MN15-L predicts that bromine in Cmce (under 4 GPa pressure) has a computed E_g (direct) of 2.567 eV.

HSE06 predicts that NaBrF6 in R-3m has a mean atomic volume of 14.1 A^3/atom.

MN15-L gives TiFe3Al2 in P4/mmm (remark: doubtful) a total magnetic moment per atom of 0.01 μB per atom.

LDA predicts that Li2BaSiO4 in I-42m (+2% biaxial strain in the (100) plane) has a computed E_g (direct) of 4.507 eV.

DD-RSH-CAM gives C2H6O6 in P2_1/c (under 3 GPa pressure) a computed E_g (direct) of 8.496 eV.

LDA predicts that Ag2HgSiSeTe3 in P1 (remark: doubtful: the gap is so narrow that the bands may be crossed or inverted) has a computed E_g (direct) of 0.121 eV.

PET-OMat-S (machine-learned potential) predicts that MnPt4Ni3 in I4/mmm has a mean atomic volume of 13.6 A^3/atom.

r2SCAN gives Mn3FeCo2Ni6 in Pmm2 (-1% (001) biaxial strain) (remark: doubtful: it relaxed to a cell whose proportions differ from the given one's by over 8%) a near-Fermi-level density of states (DOS, window half-width ≈ 0.4 eV) of 0.593 states/eV per atom, a spin polarization ratio near the Fermi energy of -49.42 %, a highest spin magnetic moment among all atomic sites of 3.605 μ_B, an energy difference ΔE with respect to the unstrained lattice of 3.090 meV/atom and an average of the two in-plane principal stresses (tension taken as positive) of -3.865 GPa.

r2SCAN predicts that a sheet of SnHfS2Se2 (remark: doubtful: so small a gap may close between the k-points) has a computed band gap E_g of 0.06 eV.

HSE06 predicts that Pd2NiSi4 in C2/m has a lowest zone-center optical phonon frequency (negative if imaginary) of 53.63 cm-1.

HSE06 gives L12 CrPd3 a near-Fermi-level density of states (DOS, window half-width ≈ 0.4 eV) of 0.700 states/eV per atom, a spin polarization ratio near the Fermi energy of -20.35 % and a highest spin magnetic moment among all atomic sites of 3.866 μ_B.

r2SCAN gives Ba5In in P4/mmm a near-Fermi-level density of states (DOS, window half-width ≈ 0.2 eV) of 1.431 states/eV per atom.

r2SCAN predicts that TiCo7 in Fm-3m (remark: doubtful) has a total magnetic moment per atom of 1.31 μB per atom.

r2SCAN predicts that Pd2Ni3In2 in C2/m has a near-Fermi-level density of states (DOS, window half-width ≈ 0.2 eV) of 0.649 states/eV per atom, a polycrystalline shear modulus in the Voigt-Reuss-Hill approximation of 39.75 GPa, an E_Hill of 110.1 GPa, a Poisson's ratio (Voigt–Reuss–Hill average) of 0.385, an aggregate compressional wave velocity V_P of 4.555 km s⁻¹ and a speed of sound (shear waves, polycrystal) of 1.973 km s⁻¹.

r²SCAN+D3(BJ) predicts that C5H4N2O3Se2 in P-1 (under 6 GPa pressure) (remark: doubtful: the cell isn't fully relaxed) has a mean atomic volume of 9.6 A^3/atom.

r2SCAN predicts that Mg4SnSiO8 in P3m1 (+2% [1-100] uniaxial strain) has an average transverse strain of -0.628 %.